{"compound": "BiScTe3", "space_group": "P21/m", "method": "r2SCAN+rVV10", "volume [Å³ per atom]": 33}
{"compound": "Ti3FeAs2", "space_group": "P-4m2, No. 115", "method": "r²SCAN", "formation energy [eV per atom]": -0.8}
{"compound": "SrBi2", "space_group": "P21/m, No. 11", "method": "r2SCAN+rVV10", "mean energy of a set of vacancies [eV]": 0.73}
{"compound": "Sr5Sb2O2", "space_group": "Ima2, No. 46", "system": "B(Sb) defect", "method": "r2SCAN+rVV10, against HSE06's band edges", "defect's donor level, below the conduction-band bottom [eV]": 0.70, "defect's acceptor level, above the valence-band top [eV]": 1.29, "defect's deepest level, from the nearer band edge [eV]": 0.70}
{"compound": "chalcopyrite BeSiAs2", "method": "evGW0 from r2SCAN", "least direct gap by evGW0 [eV]": 2.01}
{"compound": "Rb16MgHg7F32", "space_group": "Pmmm, No. 47", "method": "r2SCAN0", "volume [Å³ per atom]": 20}
{"compound": "La4Bi2S9", "space_group": "Pnma", "system": "(100) surface", "method": "r2SCAN+rVV10", "ionization potential [eV]": 5.8}
{"compound": "AgMg2GaTe4", "space_group": "I-42m, No. 121", "method": "HSE06", "calculated least direct gap [eV]": 2.13, "calculated band gap with spin-orbit coupling [eV]": 1.90}